At the rev-vdW-DF2 level, pseudomorphic Mg on clean ZrN(100) (remark: the same calculation in r2SCAN+rVV10 missed its lab check on wetting) shows an energy per atom to add ML 1, referenced to strain-free bulk metal (negative if wetting) of -0.14 eV, a formation energy per atom of monolayer 2 relative to the unstrained bulk metal of 0.02 eV, a formation energy per atom of monolayer 3 relative to the unstrained bulk metal of 0.03 eV, an energy per unit area to cover the bare substrate with one monolayer taken from the bulk metal of -0.22 J m⁻² and a per-atom atomization energy of the first adsorbed monolayer, to free atoms and the bare substrate of 1.52 eV. At the RPBE level, pseudomorphic Ru on bare WC(0001), ending in W (remark: the same calculation in r2SCAN+rVV10 missed its lab check on wetting) shows an energy per atom to add ML 1, referenced to strain-free bulk metal (negative if wetting) of -0.43 eV, a formation energy per atom of monolayer 2 relative to the unstrained bulk metal of 0.51 eV, a formation energy per atom of monolayer 3 relative to the unstrained bulk metal of 0.11 eV, an energy per unit area to cover the bare substrate with one monolayer taken from the bulk metal of -0.95 J m⁻² and a per-atom atomization energy of the first adsorbed monolayer, to free atoms and the bare substrate of 6.41 eV. According to rev-vdW-DF2, pseudomorphic Re on bare TiC(100) (remark: the same calculation in r2SCAN+rVV10 missed its lab check on wetting) has an energy per atom to add ML 1, referenced to strain-free bulk metal (negative if wetting) of 1.75 eV, a formation energy per atom of monolayer 2 relative to the unstrained bulk metal of -0.93 eV, a formation energy per atom of monolayer 3 relative to the unstrained bulk metal of 0.76 eV, an energy per unit area to cover the bare substrate with one monolayer taken from the bulk metal of 3.00 J m⁻² and a per-atom atomization energy of the first adsorbed monolayer, to free atoms and the bare substrate of 6.33 eV. At the r2SCAN+rVV10 level, pseudomorphic V on Ta(100) (remark: this method missed its lab check on wetting) shows an energy per atom to add ML 1, referenced to strain-free bulk metal (negative if wetting) of -0.05 eV, a formation energy per atom of monolayer 2 relative to the unstrained bulk metal of -0.03 eV, a formation energy per atom of monolayer 3 relative to the unstrained bulk metal of 0.13 eV, an energy per unit area to cover the bare substrate with one monolayer taken from the bulk metal of -0.07 J m⁻², a per-atom atomization energy of the first adsorbed monolayer, to free atoms and the bare substrate of 4.96 eV and a subsurface burial energy of the first monolayer, per atom (negative if burial is favored) of 0.09 eV. At the r2SCAN+rVV10 level, pseudomorphic Re on Pd(111) (remark: this method missed its lab check on wetting; the slab's magnetism may be an artefact) shows an energy per atom to add ML 1, referenced to strain-free bulk metal (negative if wetting) of 0.84 eV, a formation energy per atom of monolayer 2 relative to the unstrained bulk metal of -0.38 eV, a formation energy per atom of monolayer 3 relative to the unstrained bulk metal of 0.09 eV, an energy per unit area to cover the bare substrate with one monolayer taken from the bulk metal of 2.06 J m⁻², a per-atom atomization energy of the first adsorbed monolayer, to free atoms and the bare substrate of 7.12 eV and a subsurface burial energy of the first monolayer, per atom (negative if burial is favored) of -0.78 eV. At the DFT-PBEsol level, epitaxial Os strained to the in-plane lattice of Ag(100) (remark: the same calculation in r2SCAN+rVV10 missed its lab check on wetting) shows an energy per atom to add ML 1, referenced to strain-free bulk metal (negative if wetting) of 3.07 eV, a formation energy per atom of monolayer 2 relative to the unstrained bulk metal of -0.77 eV, a formation energy per atom of monolayer 3 relative to the unstrained bulk metal of 0.98 eV, an energy per unit area to cover the bare substrate with one monolayer taken from the bulk metal of 5.99 J m⁻², a per-atom atomization energy of the first adsorbed monolayer, to free atoms and the bare substrate of 6.39 eV and a subsurface burial energy of the first monolayer, per atom (negative if burial is favored) of -0.85 eV. According to r2SCAN+rVV10, pseudomorphic Re on Cu(111) (remark: this method missed its lab check on wetting) has an energy per atom to add ML 1, referenced to strain-free bulk metal (negative if wetting) of 1.18 eV, a formation energy per atom of monolayer 2 relative to the unstrained bulk metal of 0.75 eV, a formation energy per atom of monolayer 3 relative to the unstrained bulk metal of 0.72 eV, an energy per unit area to cover the bare substrate with one monolayer taken from the bulk metal of 3.45 J m⁻², a per-atom atomization energy of the first adsorbed monolayer, to free atoms and the bare substrate of 6.78 eV and a subsurface burial energy of the first monolayer, per atom (negative if burial is favored) of 0.02 eV. At the DFT-PBEsol level, epitaxial Pt strained to the in-plane lattice of Pd(111) (remark: the same calculation in r2SCAN+rVV10 missed its lab check on wetting) shows an energy per atom to add ML 1, referenced to strain-free bulk metal (negative if wetting) of -0.03 eV, a formation energy per atom of monolayer 2 relative to the unstrained bulk metal of 0.03 eV, a formation energy per atom of monolayer 3 relative to the unstrained bulk metal of 0.00 eV, an energy per unit area to cover the bare substrate with one monolayer taken from the bulk metal of -0.09 J m⁻² and a subsurface burial energy of the first monolayer, per atom (negative if burial is favored) of -0.01 eV. According to RPBE, a coherent epitaxial Ru layer on an fcc Co(111) substrate (remark: the same calculation in r2SCAN+rVV10 missed its lab check on wetting) has an energy per atom to add ML 1, referenced to strain-free bulk metal (negative if wetting) of 0.57 eV, a formation energy per atom of monolayer 2 relative to the unstrained bulk metal of 0.48 eV, a formation energy per atom of monolayer 3 relative to the unstrained bulk metal of 0.51 eV, an energy per unit area to cover the bare substrate with one monolayer taken from the bulk metal of 1.67 J m⁻², a per-atom atomization energy of the first adsorbed monolayer, to free atoms and the bare substrate of 5.41 eV and a subsurface burial energy of the first monolayer, per atom (negative if burial is favored) of 0.11 eV. At the r2SCAN+rVV10 level, pseudomorphic W on Ag(111) (remark: this method missed its lab check on wetting) shows an energy per atom to add ML 1, referenced to strain-free bulk metal (negative if wetting) of 2.26 eV, a formation energy per atom of monolayer 2 relative to the unstrained bulk metal of -0.09 eV, a formation energy per atom of monolayer 3 relative to the unstrained bulk metal of 0.48 eV, an energy per unit area to cover the bare substrate with one monolayer taken from the bulk metal of 5.02 J m⁻², a per-atom atomization energy of the first adsorbed monolayer, to free atoms and the bare substrate of 6.10 eV and a subsurface burial energy of the first monolayer, per atom (negative if burial is favored) of -0.50 eV. According to r2SCAN+rVV10, epitaxial Zn strained to the in-plane lattice of Rh(110) (remark: this method missed its lab check on wetting; the slab's magnetism may be an artefact) has an energy per atom to add ML 1, referenced to strain-free bulk metal (negative if wetting) of -1.40 eV, a formation energy per atom of monolayer 2 relative to the unstrained bulk metal of -0.02 eV, a formation energy per atom of monolayer 3 relative to the unstrained bulk metal of -0.13 eV, an energy per unit area to cover the bare substrate with one monolayer taken from the bulk metal of -2.21 J m⁻², a per-atom atomization energy of the first adsorbed monolayer, to free atoms and the bare substrate of 3.09 eV and a subsurface burial energy of the first monolayer, per atom (negative if burial is favored) of 0.67 eV. At the r2SCAN+rVV10 level, epitaxial Ta strained to the in-plane lattice of Al(111) (remark: this method missed its lab check on wetting) shows an energy per atom to add ML 1, referenced to strain-free bulk metal (negative if wetting) of 0.89 eV, a formation energy per atom of monolayer 2 relative to the unstrained bulk metal of 0.03 eV, a formation energy per atom of monolayer 3 relative to the unstrained bulk metal of 0.21 eV, an energy per unit area to cover the bare substrate with one monolayer taken from the bulk metal of 2.08 J m⁻², a per-atom atomization energy of the first adsorbed monolayer, to free atoms and the bare substrate of 7.41 eV and a subsurface burial energy of the first monolayer, per atom (negative if burial is favored) of -1.06 eV. According to r2SCAN+rVV10, epitaxial Co strained to the in-plane lattice of Ti(0001) (remark: this method missed its lab check on wetting; the slab's magnetism may be an artefact; the reference is hcp Co, though this method puts fcc lower) has an energy per atom to add ML 1, referenced to strain-free bulk metal (negative if wetting) of 0.15 eV, a formation energy per atom of monolayer 2 relative to the unstrained bulk metal of 0.58 eV, a formation energy per atom of monolayer 3 relative to the unstrained bulk metal of 0.45 eV and an energy per unit area to cover the bare substrate with one monolayer taken from the bulk metal of 0.31 J m⁻². At the rev-vdW-DF2 level, pseudomorphic Ti on clean ZrN(100) (remark: the same calculation in r2SCAN+rVV10 missed its lab check on wetting) shows an energy per atom to add ML 1, referenced to strain-free bulk metal (negative if wetting) of 0.33 eV, a formation energy per atom of monolayer 2 relative to the unstrained bulk metal of -0.26 eV, a formation energy per atom of monolayer 3 relative to the unstrained bulk metal of 0.07 eV, an energy per unit area to cover the bare substrate with one monolayer taken from the bulk metal of 0.50 J m⁻² and a per-atom atomization energy of the first adsorbed monolayer, to free atoms and the bare substrate of 5.06 eV. At the RPBE level, pseudomorphic Co on clean TaC(100) (remark: the same calculation in r2SCAN+rVV10 missed its lab check on wetting) shows an energy per atom to add ML 1, referenced to strain-free bulk metal (negative if wetting) of 0.99 eV, a formation energy per atom of monolayer 2 relative to the unstrained bulk metal of -0.13 eV, a formation energy per atom of monolayer 3 relative to the unstrained bulk metal of 0.14 eV, an energy per unit area to cover the bare substrate with one monolayer taken from the bulk metal of 1.61 J m⁻² and a per-atom atomization energy of the first adsorbed monolayer, to free atoms and the bare substrate of 3.36 eV. At the rev-vdW-DF2 level, epitaxial Hf strained to the in-plane lattice of V(100) (remark: the same calculation in r2SCAN+rVV10 missed its lab check on wetting) shows an energy per atom to add ML 1, referenced to strain-free bulk metal (negative if wetting) of -0.31 eV, a formation energy per atom of monolayer 2 relative to the unstrained bulk metal of 0.29 eV, a formation energy per atom of monolayer 3 relative to the unstrained bulk metal of -0.03 eV, an energy per unit area to cover the bare substrate with one monolayer taken from the bulk metal of -0.55 J m⁻², a per-atom atomization energy of the first adsorbed monolayer, to free atoms and the bare substrate of 6.79 eV and a subsurface burial energy of the first monolayer, per atom (negative if burial is favored) of 1.06 eV. At the DFT-PBEsol level, epitaxial Al strained to the in-plane lattice of Ru(0001) (remark: the same calculation in r2SCAN+rVV10 missed its lab check on wetting) shows an energy per atom to add ML 1, referenced to strain-free bulk metal (negative if wetting) of -0.97 eV, a formation energy per atom of monolayer 2 relative to the unstrained bulk metal of -0.15 eV, a formation energy per atom of monolayer 3 relative to the unstrained bulk metal of 0.16 eV, an energy per unit area to cover the bare substrate with one monolayer taken from the bulk metal of -2.48 J m⁻², a per-atom atomization energy of the first adsorbed monolayer, to free atoms and the bare substrate of 4.78 eV and a subsurface burial energy of the first monolayer, per atom (negative if burial is favored) of 0.21 eV. According to rev-vdW-DF2, pseudomorphic Ru on bare MgO(100) (remark: the same calculation in r2SCAN+rVV10 missed its lab check on wetting) has an energy per atom to add ML 1, referenced to strain-free bulk metal (negative if wetting) of 3.31 eV, a formation energy per atom of monolayer 2 relative to the unstrained bulk metal of -0.59 eV, a formation energy per atom of monolayer 3 relative to the unstrained bulk metal of 0.85 eV, an energy per unit area to cover the bare substrate with one monolayer taken from the bulk metal of 6.02 J m⁻² and a per-atom atomization energy of the first adsorbed monolayer, to free atoms and the bare substrate of 3.85 eV. At the DFT-PBEsol level, pseudomorphic Al on clean TiN(100) (remark: the same calculation in r2SCAN+rVV10 missed its lab check on wetting) shows an energy per atom to add ML 1, referenced to strain-free bulk metal (negative if wetting) of 0.17 eV, a formation energy per atom of monolayer 2 relative to the unstrained bulk metal of 0.09 eV, a formation energy per atom of monolayer 3 relative to the unstrained bulk metal of 0.17 eV, an energy per unit area to cover the bare substrate with one monolayer taken from the bulk metal of 0.31 J m⁻² and a per-atom atomization energy of the first adsorbed monolayer, to free atoms and the bare substrate of 3.64 eV. At the RPBE level, epitaxial Al strained to the in-plane lattice of V(100) (remark: the same calculation in r2SCAN+rVV10 missed its lab check on wetting; the slab's magnetism may be an artefact) shows an energy per atom to add ML 1, referenced to strain-free bulk metal (negative if wetting) of -1.01 eV, a formation energy per atom of monolayer 2 relative to the unstrained bulk metal of 0.13 eV, a formation energy per atom of monolayer 3 relative to the unstrained bulk metal of 0.01 eV, an energy per unit area to cover the bare substrate with one monolayer taken from the bulk metal of -1.77 J m⁻², a per-atom atomization energy of the first adsorbed monolayer, to free atoms and the bare substrate of 4.17 eV and a subsurface burial energy of the first monolayer, per atom (negative if burial is favored) of 0.96 eV. At the rev-vdW-DF2 level, pseudomorphic Nb on monolayer WSe2 (remark: the same calculation in r2SCAN+rVV10 missed its lab check on wetting) shows an energy per atom to add ML 1, referenced to strain-free bulk metal (negative if wetting) of 2.63 eV, a formation energy per atom of monolayer 2 relative to the unstrained bulk metal of -0.23 eV, a formation energy per atom of monolayer 3 relative to the unstrained bulk metal of 0.30 eV and an energy per unit area to cover the bare substrate with one monolayer taken from the bulk metal of 4.45 J m⁻². At the RPBE level, pseudomorphic Fe on bare TiN(100) (remark: the same calculation in r2SCAN+rVV10 missed its lab check on wetting) shows an energy per atom to add ML 1, referenced to strain-free bulk metal (negative if wetting) of 1.30 eV, a formation energy per atom of monolayer 2 relative to the unstrained bulk metal of -0.49 eV, a formation energy per atom of monolayer 3 relative to the unstrained bulk metal of 0.14 eV, an energy per unit area to cover the bare substrate with one monolayer taken from the bulk metal of 2.33 J m⁻² and a per-atom atomization energy of the first adsorbed monolayer, to free atoms and the bare substrate of 2.97 eV. According to rev-vdW-DF2, epitaxial Cu strained to the in-plane lattice of Zn(0001) (remark: the same calculation in r2SCAN+rVV10 missed its lab check on wetting) has an energy per atom to add ML 1, referenced to strain-free bulk metal (negative if wetting) of 0.38 eV, a formation energy per atom of monolayer 2 relative to the unstrained bulk metal of 0.01 eV, a formation energy per atom of monolayer 3 relative to the unstrained bulk metal of 0.02 eV, an energy per unit area to cover the bare substrate with one monolayer taken from the bulk metal of 1.01 J m⁻², a per-atom atomization energy of the first adsorbed monolayer, to free atoms and the bare substrate of 3.22 eV and a subsurface burial energy of the first monolayer, per atom (negative if burial is favored) of -0.40 eV. At the RPBE level, epitaxial Al strained to the in-plane lattice of Pd(111) (remark: the same calculation in r2SCAN+rVV10 missed its lab check on wetting; the slab's magnetism may be an artefact) shows an energy per atom to add ML 1, referenced to strain-free bulk metal (negative if wetting) of -0.90 eV, a formation energy per atom of monolayer 2 relative to the unstrained bulk metal of -0.14 eV, a formation energy per atom of monolayer 3 relative to the unstrained bulk metal of 0.04 eV, an energy per unit area to cover the bare substrate with one monolayer taken from the bulk metal of -2.10 J m⁻², a per-atom atomization energy of the first adsorbed monolayer, to free atoms and the bare substrate of 4.06 eV and a subsurface burial energy of the first monolayer, per atom (negative if burial is favored) of -0.95 eV. At the DFT-PBEsol level, epitaxial Cu strained to the in-plane lattice of Rh(111) (remark: the same calculation in r2SCAN+rVV10 missed its lab check on wetting) shows an energy per atom to add ML 1, referenced to strain-free bulk metal (negative if wetting) of -0.14 eV, a formation energy per atom of monolayer 2 relative to the unstrained bulk metal of 0.00 eV, a formation energy per atom of monolayer 3 relative to the unstrained bulk metal of 0.06 eV, an energy per unit area to cover the bare substrate with one monolayer taken from the bulk metal of -0.36 J m⁻², a per-atom atomization energy of the first adsorbed monolayer, to free atoms and the bare substrate of 4.22 eV and a subsurface burial energy of the first monolayer, per atom (negative if burial is favored) of 0.31 eV. At the rev-vdW-DF2 level, epitaxial Ag strained to the in-plane lattice of Ir(110) (remark: the same calculation in r2SCAN+rVV10 missed its lab check on wetting) shows an energy per atom to add ML 1, referenced to strain-free bulk metal (negative if wetting) of -0.60 eV, a formation energy per atom of monolayer 2 relative to the unstrained bulk metal of -0.03 eV, a formation energy per atom of monolayer 3 relative to the unstrained bulk metal of 0.01 eV, an energy per unit area to cover the bare substrate with one monolayer taken from the bulk metal of -0.91 J m⁻², a per-atom atomization energy of the first adsorbed monolayer, to free atoms and the bare substrate of 3.36 eV and a subsurface burial energy of the first monolayer, per atom (negative if burial is favored) of 1.89 eV. At the r2SCAN+rVV10 level, epitaxial Al strained to the in-plane lattice of Ti(0001) (remark: this method missed its lab check on wetting; the slab's magnetism may be an artefact) shows an energy per atom to add ML 1, referenced to strain-free bulk metal (negative if wetting) of -0.77 eV, a formation energy per atom of monolayer 2 relative to the unstrained bulk metal of -0.01 eV, a formation energy per atom of monolayer 3 relative to the unstrained bulk metal of 0.04 eV, an energy per unit area to cover the bare substrate with one monolayer taken from the bulk metal of -1.65 J m⁻², a per-atom atomization energy of the first adsorbed monolayer, to free atoms and the bare substrate of 4.50 eV and a subsurface burial energy of the first monolayer, per atom (negative if burial is favored) of 0.29 eV. According to r2SCAN+rVV10, pseudomorphic W on Rh(110) (remark: this method missed its lab check on wetting; the slab's magnetism may be an artefact) has an energy per atom to add ML 1, referenced to strain-free bulk metal (negative if wetting) of 0.43 eV, a formation energy per atom of monolayer 2 relative to the unstrained bulk metal of 0.49 eV, a formation energy per atom of monolayer 3 relative to the unstrained bulk metal of 0.43 eV, an energy per unit area to cover the bare substrate with one monolayer taken from the bulk metal of 0.68 J m⁻², a per-atom atomization energy of the first adsorbed monolayer, to free atoms and the bare substrate of 7.92 eV and a subsurface burial energy of the first monolayer, per atom (negative if burial is favored) of -0.99 eV. According to rev-vdW-DF2, pseudomorphic V on Nb(100) (remark: the same calculation in r2SCAN+rVV10 missed its lab check on wetting) has an energy per atom to add ML 1, referenced to strain-free bulk metal (negative if wetting) of 0.17 eV, a formation energy per atom of monolayer 2 relative to the unstrained bulk metal of 0.20 eV, a formation energy per atom of monolayer 3 relative to the unstrained bulk metal of 0.09 eV, an energy per unit area to cover the bare substrate with one monolayer taken from the bulk metal of 0.25 J m⁻² and a subsurface burial energy of the first monolayer, per atom (negative if burial is favored) of -0.10 eV. According to DFT-PBEsol, epitaxial Co strained to the in-plane lattice of Cu(111) (remark: the same calculation in r2SCAN+rVV10 missed its lab check on wetting) has an energy per atom to add ML 1, referenced to strain-free bulk metal (negative if wetting) of 0.56 eV, a formation energy per atom of monolayer 2 relative to the unstrained bulk metal of -0.15 eV, a formation energy per atom of monolayer 3 relative to the unstrained bulk metal of 0.13 eV, an energy per unit area to cover the bare substrate with one monolayer taken from the bulk metal of 1.64 J m⁻², a per-atom atomization energy of the first adsorbed monolayer, to free atoms and the bare substrate of 5.26 eV and a subsurface burial energy of the first monolayer, per atom (negative if burial is favored) of -0.20 eV. At the rev-vdW-DF2 level, epitaxial Zn strained to the in-plane lattice of Pd(111) (remark: the same calculation in r2SCAN+rVV10 missed its lab check on wetting) shows an energy per atom to add ML 1, referenced to strain-free bulk metal (negative if wetting) of -0.76 eV, a formation energy per atom of monolayer 2 relative to the unstrained bulk metal of -0.09 eV, a formation energy per atom of monolayer 3 relative to the unstrained bulk metal of -0.01 eV, an energy per unit area to cover the bare substrate with one monolayer taken from the bulk metal of -1.83 J m⁻², a per-atom atomization energy of the first adsorbed monolayer, to free atoms and the bare substrate of 1.86 eV and a subsurface burial energy of the first monolayer, per atom (negative if burial is favored) of -0.40 eV. According to RPBE, pseudomorphic Ag on clean ZrN(100) (remark: the same calculation in r2SCAN+rVV10 missed its lab check on wetting) has an energy per atom to add ML 1, referenced to strain-free bulk metal (negative if wetting) of 0.45 eV, a formation energy per atom of monolayer 2 relative to the unstrained bulk metal of 0.01 eV, a formation energy per atom of monolayer 3 relative to the unstrained bulk metal of -0.06 eV, an energy per unit area to cover the bare substrate with one monolayer taken from the bulk metal of 0.69 J m⁻² and a per-atom atomization energy of the first adsorbed monolayer, to free atoms and the bare substrate of 1.56 eV.